Compound	Symmetry	Case	Method	Minimum atomic pair distance r_min [Å]
AlBiS2	#13	-	r2SCAN meta-GGA	2.405
Au3In2Bi2	#12	-	r2SCAN meta-GGA	2.813
NiAuSn6	#12	-	r2SCAN meta-GGA	2.522
Sr2ZnGeN	#11	-	r2SCAN meta-GGA	1.901
Y5SiSe5	C2/m	-	r2SCAN meta-GGA	2.819
BaHOCl	Pnma	-	r2SCAN meta-GGA	0.970
CsZnInP2	#12	-	HSE06 hybrid DFT	2.467
In2F3	#12	-	r2SCAN meta-GGA	2.180
MnAu8Cu2	#12	-	DFT (PBEsol)	2.674
In4AlP2As3	Cm	-	HSE06 hybrid DFT	2.373
Cs2GeSeTe	P21/m	-	DFT (PBEsol)	2.406
Y4PdNi	#15	-	r2SCAN meta-GGA	2.713
La3Ni4Si2	#12	-	r2SCAN meta-GGA	2.291
Ni2Ge3O8	#12	-	HSE06 hybrid DFT	1.843
ScNbO4	#15	-	HSE06 hybrid DFT	1.848
Cd3SeTe2	Cc	-	HSE06 hybrid DFT	2.673
SnSiTe3	#12	-	DFT (PBEsol)	2.517
BaLa2SnO6	#14	-	HSE06 hybrid DFT	2.036
CuSnBiTe3	#11	-	r2SCAN meta-GGA	2.493
TaV5C4	#12	-	r2SCAN meta-GGA	1.998
Ag2HgSiSeTe3	#8	-	HSE06 hybrid DFT	2.261
Cr2AgS4	#12	-	r2SCAN meta-GGA	2.357
PbZrO3	#14	-	HSE06 hybrid DFT	2.023
Ta2Se3	#11	-	r2SCAN meta-GGA	2.512
Ti6C3O2	#12	-	r2SCAN meta-GGA	2.047
Sc3Te4	#12	-	r2SCAN meta-GGA	2.896
BaIn3Bi2	#12	-	DFT (PBEsol)	2.950
Fe2Pt2Ni5	#12	-	r2SCAN meta-GGA	2.457
Hf4S	#13	-	r2SCAN meta-GGA	2.499
Sc2Zr3C4	#12	-	r2SCAN meta-GGA	2.267
KHO	P21/c	-	r2SCAN meta-GGA	0.973
Ni2CuAl4	#38	(010) facet, 5.5 Å thin film	r2SCAN meta-GGA	2.350